1. an adatom of Li on free-standing monolayer InSe: hybrid DFT (HSE06) (remark: such sites, shapes and spins missed their lab check) Bader net charge on lithium in charge state -1 0.88 e
2. excess oxygen atom in a-Ta50C25N25, mean over cells, at the highest saddle of the easiest endless path: DFT (r2SCAN) (remark: a learned potential made the glass) distance from O to the nearest host atom 1.97 Å, coordination number of O 3
3. TiN(100) (clean surface), surface Ti atom (bonded to 5 N, and to Cl of the adsorbate; 0.1 Å below the adsorbate-free surface's top heavy atom; one of 5 alike) beside intact adsorbed Si2Cl6, coverage 0.86 per nm²: RPBE ΔSCF on r2SCAN+rVV10 geometries (remark: its lab check passed, but had no case like this; partly dissociated, with a bond stretched by over 18%) Ti 2p3/2 chemical shift referenced to the substrate's own Ti 2p3/2 line 0.18 eV
4. Na atom inserted into amorphous Y2O3, Fermi level at mid-gap: DFT (r2SCAN) (remark: not checked against measurements; a learned potential made the glass) lowest-energy charge state 1 e
5. trimethylsilylated α-cristobalite SiO2(101) (2.4 OSiMe3/nm², 2.4 OH/nm²), F atom (bonded to Si of the surface) of reacted NF3 (split into CH3F2N (with CH3 from the slab, with no bond to the surface) and F (on Si)), coverage 0.61 per nm²: HSE06 ΔSCF on r2SCAN+rVV10 geometries (remark: not checked against measurements; one of several forms of this termination; other products may be lower) ΔEB(F 1s) relative to N-bonded F in NF3 gas -3.94 eV
6. shorted FeCAP made of (001)-oriented Pca21 Hf0.5Zr0.5O2 and Mo(110) electrodes, 8 cation planes thick, ordered alloy, bcc Mo strained to fit the film, abrupt single-domain model, polarization counted from cubic fluorite, polarized from bottom to top, with one O vacancy between cation planes 4 and 5 from the bottom, on a site that is fourfold in the bulk, one per 79 Å², neutral cell: LDA on r2SCAN+rVV10 geometries (remark: not checked against measurements) E_f(vacancy) (vs. O2 at 0 K, uncorrected) 6.53 eV
7. gas-phase reaction SH2 → SH + H: PBE0-D3(BJ) (remark: not checked against measurements) BDE at 298 K 370.6 kJ/mol, ΔS(298 K, 1 bar) for the reaction 104 J/(mol K)
8. monoclinic HfO2, interstitial hafnium, net spin 0 μB at charge +2 and 1 μB at charge +1: DFT (r2SCAN) configuration coordinate displacement ΔQ for the +2/+1 transition 2.54 amu^½ Å, maximum atomic displacement between charge states +2 and +1 0.12 Å
9. aqueous conversion of [Ti(C6H5O7)(OH)3]²⁻ (distorted octahedral, singlet, ligand bound by 1 alcohol O and 2 carboxyl O, protonated at carboxyl O) to [Ti(C6H5O7)(OH)3]²⁻ (octahedral, singlet, ligand bound by 1 alcohol OH and 2 carboxyl O, protonated at coordinated alcohol O), ligand, in any protonation state: citrate: r2SCAN-D4/SMD//B3LYP-D4 with no outer waters (remark: not checked against measurements) ΔG° at 25 °C 3.7 kJ/mol
10. a-Si3N4 slab terminated by NH2 (4.3 nm⁻²) and NH (4.3 nm⁻²), reaction [C5H7O2]* + HfCp2Me2 → Me* + [C5H7O2]Hf(C5H5)2Me (HfCp2Me2 = bis(cyclopentadienyl)dimethylhafnium) at a full inhibitor layer of acetylacetone (enol) (bound by Hacac + NH2* → C5H7O2* + NH3; 3.4 per nm²), 1.16 nm² cell, gas at 10 Pa: transition-state theory on ωB97M-V//r2SCAN+rVV10 (remark: not checked against measurements; from a constrained structure, not a true saddle; its edge-sharing tetrahedra may be unusually reactive; one patch of a glass that a learned potential made; the slab has a lower form; with estimated vibrations) Arrhenius activation energy for reaction from the adsorbed state (250 °C) 5.11 eV, log10(k/s⁻¹) from the adsorbed state at 250 °C -38.3, log10 of the reactive sticking coefficient at 250 °C -49.0
11. AsH3 on the clean rutile SnO2(110) surface, coverage 0.78 per nm², intact: r2SCAN+rVV10 (remark: not checked against measurements; depends on the slab's thickness; at best metastable, as a reacted form is lower in r2SCAN+rVV10) adsorbate binding energy Eb (more negative = stronger binding) -1.13 eV
12. H-transfer step from adsorbed CH3CCH to the W(110) surface, CH3CCH* → CH2CCH* + H*: r2SCAN+rVV10//rev-vdW-DF2 (remark: the same calculation in rev-vdW-DF2 missed its lab check) barrier height from the adsorbed reactant to the transition state 0.70 eV, apparent activation energy relative to the gas-phase reactant -4.21 eV
13. gas-phase reaction Ga(dmap) + H2O → Ga(OH) + Hdmap, dmap: 1-dimethylamino-2-propoxo: ωB97M-V//PBE0-D3(BJ) (remark: not checked against measurements) ΔH_rxn at 298 K 28.3 kJ/mol, Gibbs free energy of reaction at 298 K and 1 bar 22 kJ/mol, Gibbs free energy of reaction at 500 K and 1 bar 17 kJ/mol, Gibbs free energy of reaction at 700 K and 1 bar 12 kJ/mol
14. α-PbO2-structured TiO2 with 2 In_Ti and 2 Ta_Ti substitutions in 8 formula units, lowest arrangement found, stress-free, space group P-1: r2SCAN+rVV10 (remark: not checked against measurements; the α-PbO2-type cell's phonons weren't tested) shortest lattice parameter 4.664 Å, median cell edge length 5.031 Å, largest unit cell length 5.665 Å, volume per f.u. 33.23 Å3, maximum displacement from an ideal lattice site 0.23 Å
15. Zn adatom on a free-standing 1T-PtS2 monolayer with a nearest-neighbour S divacancy across the layer, one vacancy in the top and one in the bottom face, where it lands, in a periodic sheet of 46 atoms: HSE06+rVV10 on r2SCAN+rVV10 geometries E_HOMO vs. vacuum level on the side with the atom -6.01 eV, E_LUMO − E_vac (atom side) -4.88 eV
16. gaseous W2Cl10 in the saturated vapor over solid W2Cl10, molecular crystal, space group P-1, 1 formula unit per primitive cell, hypothetical packing copied from the Mo analogue: PBE0-D4//rev-vdW-DF2 (remark: the same calculation in rev-vdW-DF2 missed its lab check on differences between like compounds; melting and decomposition are ignored; the crystal's vibrations may need more k-points; the crystal's electronic state is unsure) mole fraction at the temperature giving a vapor pressure of 1 Torr 0.00050